Ag3Ta (Pm-3m) | PBE+SOC | theoretical VBM–CBM gap 0.00 eV